Calculated properties

crystal & space group & system & functional & remark & result \\
\hline
WO$_{3}$ glass & - & one Ar atom, at one cell's lowest site, centred 3.2 Å from the nearest atom of the undisturbed glass, closest contact Ar to O 3.26 Å & PBE0-D3(BJ) on r2SCAN+rVV10 geometries & not checked against measurements; a learned potential made the glass; bonds of the glass change; its cells are open ones, with large voids; counted from a lower form of the glass & gas insertion energy E$_{ins}$ (w.r.t. the free gas, negative for binding) -0.24 eV \\
single Mg adatom at a type-A step edge (square microfacet) of Zn(0001) & - & - & transition-state theory on RPBE with r2SCAN+rVV10's prefactor & the same calculation in r2SCAN+rVV10 missed its lab check on barriers; only a scale, as the barrier is under 3 kT & k$_{edge}$ per path for hopping along the step foot (T = 25 °C) 5.5e+11 s⁻¹; k$_{edge}$ per path for hopping along the step foot (T = 100 °C) 7.8e+11 s⁻¹; k$_{edge}$ per path for hopping along the step foot (T = 250 °C) 1.2e+12 s⁻¹; k$_{edge}$ per path for hopping along the step foot (T = 400 °C) 1.5e+12 s⁻¹ \\
V_O near the SiO$_{2}$/4H-SiC interface, polar (0001) and (000-1) faces & - & 3.1 Å into the amorphous SiO2 from interface 1, the Si face, (0001), of 4H-SiC against SiO2 & TASK & one site in one model; a metastable level in HSE06; the same calculation in HSE06 missed its lab check & (+2/+1) charge transition level above the VBM of 4H-SiC 0.73 eV \\
TiB$_{2}$ (titanium diboride) & P6/mmm & potassium diffusion by exchange with a vacancy, on Ti's site, paired with a vacancy of Ti, rich limits set by the pure elements or spontaneous vacancies, ignoring other compounds & r²SCAN & this method missed its lab check; may not be converged with the cell's size; diffusion in real samples may be far faster & Ti-rich activation energy for diffusion via equilibrium vacancies 10.56 eV; B-rich activation energy for diffusion via equilibrium vacancies 7.19 eV \\
2H-MoTe2 & P63/mmc & Co on Mo's site & r2SCAN+rVV10 & - & nearest-neighbor Co-Te distance (charge state -2) 2.56 Å; displacement of Co from the lattice site in charge state -2 0.03 Å \\
gaseous Si2H5 & - & name: disilanyl radical & binary-encounter-Bethe (BEB) theory on G0W0 levels//ωB97X-D3(BJ) & not checked against measurements & electron energy at the ionization cross section maximum 56 eV \\
bare Ir(111) & - & band of the antisymmetric deformation of CH3 bonded to C (4 modes per cell) at the reacting site before the step ZnEt* → Zn* + Et* (earlier: ZnEt2 dissociates at its bond to Et), 1.0 nm² cell & GGA-PBEsol & such values missed their lab check in r2SCAN+rVV10 & ω$_{harm}$ (intensity-weighted mean) 1392 1/cm \\
Mo$_{2}$C (dimolybdenum carbide) & Pbcn & Cd dissolved, rich limits set by the pure elements or spontaneous vacancies, ignoring other compounds & r²SCAN & not checked against measurements & equilibrium E$_{a}$ for interstitial diffusion from the ground-state site, Mo-rich 5.45 eV; equilibrium E$_{a}$ for interstitial diffusion from the ground-state site, C-rich 5.70 eV \\
near-interfacial O_i defect in an a-HfO$_{2}$/a-In$_{2}$O$_{3}$ stack & - & 2.4 Å into the amorphous HfO2 from interface 1, bonded to 1 Hf + 2 O at charge +2, bonded to 2 Hf + 2 In at charge -2 & HISS & one site in one model; the defect moves or rebonds away from this site; the same calculation in HSE06 missed its lab check & effective correlation energy U_eff at charge state 0 1.55 eV; effective correlation energy U_eff at charge state -1 -1.29 eV \\
clean TiC(100) surface & - & ordered monolayer of the amine C4H11N (R-NH2 → RNH2*, R = butyl), 3.57 molecules per nm², 1 per cell & optB88-vdW on rev-vdW-DF2 geometries & this kind of calculation missed its lab check; such changes were mostly too negative; noisy by about 0.05 eV & work function shift ΔΦ on coating -1.97 eV \\
wurtzite gallium(III) nitride & P6$_{3}$mc & phosphorus–phosphorus complex ($\mathrm{P_{N}}$–$\mathrm{P_{N}}$), charge +1, spin 1/2, about Cs symmetry, nucleus: Ga with 4 N at 1.93 to 1.95 Å, 5.04 Å from the atom with the most spin, mean of 2 alike & r2SCAN on HSE06 geometries & this charge is never the stable one & C$_{Q}$(⁶⁹Ga) -5.37 MHz; atomic spin population (Voronoi partitioning) 0.005 electrons \\
amorphous multicomponent oxide with In, Ga and Zn cations in a mole ratio of 1:2:1 & - & O atom (bonded to 3 Ga and 1 Zn; 3.58 Å from the defect) at interstitial H (charge +1; as a hydroxyl; nearest metals Ga at 2.3 Å, In at 2.6 Å, Ga at 2.8 Å, Ga at 2.8 Å and Ga at 2.9 Å) & LAK on r2SCAN geometries & such values missed their lab check; a learned potential made the glass & nuclear quadrupole coupling constant C_Q of ¹⁷O 3.02 MHz \\
amorphous multicomponent oxide with In, Ga and Zn cations in a mole ratio of 2:1:1 & - & O atom (neighbours In at 2.10 Å (which has 6 O), In at 2.22 Å (4 O), In at 2.32 Å (6 O), In at 2.36 Å (6 O); 2.91 Å from the defect) at an O vacancy with one H 2.4 Å away (charge 0; as H on metal; the missing O was bonded to 1 In and 2 Ga; the metals nearest to the vacant site are In at 1.8 Å, In at 2.4 Å, Ga at 2.6 Å, Zn at 3.0 Å and Ga at 3.5 Å) & r²SCAN & a learned potential made the glass; this form is never the stable one in HSE06 & N$_{s}$↑ − N$_{s}$↓ in the atom's PAW sphere 0.008 electrons; p contribution to the atom's net spin in its projector augmented-wave (PAW) sphere 0.120 electrons \\
gas-phase insertion pathway from Nb(CH$_{3}$)$_{3}$Cl$_{2}$ + SiCl$_{2}$ to Nb(SiCl$_{2}$CH$_{3}$)(CH$_{3}$)$_{2}$Cl$_{2}$ & - & - & transition-state theory with Eckart tunneling on r2SCAN-D4//ωB97X-D3(BJ) & the same calculation in ωB97M-V missed its lab check on rates; a lower saddle may exist; may be far slower at low pressure & log₁₀ of the second-order rate constant (cm³ molecule⁻¹ s⁻¹) in the infinite-pressure limit at 100 °C -17.5; log₁₀ of the second-order rate constant (cm³ molecule⁻¹ s⁻¹) in the infinite-pressure limit at 200 °C -16.9; log₁₀ of the second-order rate constant (cm³ molecule⁻¹ s⁻¹) in the infinite-pressure limit at 300 °C -16.5; log₁₀ of the second-order rate constant (cm³ molecule⁻¹ s⁻¹) in the infinite-pressure limit at 400 °C -16.2 \\
OsSi (osmium monosilicide) & Pm$\bar{3}$m & freestanding 1.25 nm (110) film, 6 atomic layers, 300 K, current along [1-10] & r²SCAN & not checked against measurements & width-normalised Sharvin conductance G$_{Sh}$/W 8.12 G₀/nm; ballistic Landauer conductance per cross-sectional area G/A 0.504 ×10¹⁵ S/m²; bulk-normalized ballistic conductance per area 1.10; (σ/τ)/(σ/τ)_bulk at equal constant τ 0.580 \\
extra Sn atom in organosilicate glass (SiCOH) with one methyl group to each Si & - & Fermi level at mid-gap & DD-PBE0 on r2SCAN geometries & not checked against measurements; the glass is a bond-switching model; a higher charge may be more stable; no lower charge was tried & q of the most stable charge state 0.00 e \\
interstitial La in amorphous La$_{2}$Si$_{2}$O$_{7}$ & - & charge +3, mean over cells & r²SCAN & a learned potential made the glass & Bader charge of lanthanum (La) at the saddle point of the diffusion hop 2.17 e; total spin moment at the transition state (TS) of the hop 0.0 Bohr magnetons; minimum La–neighbour separation at the saddle point of the migration path 2.27 Å; network deformation energy of the glass in the activated state of the diffusion hop 6.69 eV \\
polar Pca2₁ phase of ZrO$_{2}$ with 12.5 cat.% Sc and compensating vacancies on 3.12% of O sites & - & (111) film at 0% biaxial strain, one quasi-random Zr28Sc4O62 cell, lowest unconstrained path found for polarization reversal in 32 formula units & GGA-PBEsol & not checked against measurements; the polar phase is strongly distorted & energy barrier for polarization reversal 8.5 meV per formula unit \\
transition state for conversion of SiHCl$_{2}$OH and H$_{2}$O into SiHCl(OH)$_{2}$ and HCl by homogeneous vapor-phase protonolysis & - & singlet path & ωB97X-D3(BJ) & - & Si-Cl distance (breaking bond) 2.56 Å; Mayer bond order of the breaking Si–Cl bond 0.52; H-O distance (breaking bond) 1.04 Å; Mayer bond order of the breaking H–O bond 0.73; distance between the Si and O atoms of the bond being made 1.80 Å; Mayer bond order (MBO) of the Si–O bond being formed 0.77 \\
3C-gallium(III) phosphide & - & magnesium–hydrogen complex ($\mathrm{Mg_{Ga}}$–$\mathrm{H_{i}}$), charge -1, spin 1/2, about Cs symmetry, nucleus: H with 1 P at 1.55 Å and 1 Mg at 2.13 Å, part of the defect, 3.99 Å from the atom with the most spin & HSE & this charge is never the stable one & ¹H HFC A$_{xx}$ (principal value of smallest magnitude) 394 MHz; intermediate-magnitude principal value of the ¹H hyperfine tensor 395 MHz; largest-magnitude principal value of the ¹H hyperfine tensor 397 MHz \\
amorphous Ta$_{2}$O$_{5}$ with a surface OH concentration of 4.7 × 10¹⁴ cm⁻² & - & etch step *Ta + *OH + HI(g) → *Ta-I + H2O(g) (HI turning OH into H2O), at a site with one Ta that starts bonded to O at 1.86, O at 1.90, O at 1.93, O at 1.97, O at 2.16 and O at 2.17 Å, 1.27 nm² cell & RPBE//r2SCAN+rVV10 & not checked against measurements; a higher saddle may lie on the way; one patch of a glass that a learned potential made; the saddle covers only a later part of the step; the surface is metastable, as it has a lower form & kinetic barrier from the starting point of the reaction pathway 0.36 eV; ΔE‡ measured from the separated reactants 0.09 eV \\
(101) surface of α-cristobalite SiO$_{2}$ with 4.9 Q³ silanols/nm² & - & band of the skeletal bend at C bonded to three C and Hf (mixed with the skeletal bend at CH bonded to two C and Hf; 2 modes per cell) at the reacting site after the step O-H* + Hf(MeCp)2Me(OMe) → O-Hf(MeCp)2Me* + MeOH, 1.6 nm² cell & r2SCAN+rVV10 & not checked against measurements; the product may have lower forms & IR band intensity per simulation cell (electric field along the surface normal) 2.2 km/mol \\
GeO$_{2}$ glass & - & reaction Ge-O + CH3OH → Ge-OCH3 + H-O of one molecule with one Ge-O bond, at one 1.76 Å bond picked as typical, with the attacked Ge bonded to 4 O, and the leaving O to 2 Ge at an angle of 116° to the bond & r2SCAN on r2SCAN+rVV10 geometries & the same calculation in r2SCAN+rVV10 missed its lab check on reaction energies; a learned potential made the glass & reaction energy relative to the gas-phase molecule and the pristine glass (negative = exothermic) 0.58 eV \\
gas-phase formation of MoBr$_{3}$Cl and BBrCl$_{2}$ from MoBr$_{4}$ and BCl$_{3}$ via ligand exchange & - & - & ωB97M-V on a saddle from the learned potential OrbMol-v2 & not checked against measurements; DFT didn't confirm this saddle & electronic energy of the transition state for step 1 of 2 with respect to the separated reactants, triplet pathway 5.4 kJ/mol \\